When Nb substituting for Hf complexed with Si substituting for Hf in monoclinic HfO2 (charge -1, spin 1, about C1 symmetry, nucleus: Nb with 7 O at 2.10 to 2.31 Å, part of the defect and with the most spin) is calculated with r²SCAN on HSE06 geometries (remark: transition-metal guests' couplings missed their lab check; much of the isotropic part may be the PAW potential's error; the PAW potential put a test molecule's isotropic part far off; the orbital term is left out, and may be large; in a test radical the isotropic part was over 25% off the all-electron value), the isotropic HFCC of niobium-93 is -228 MHz.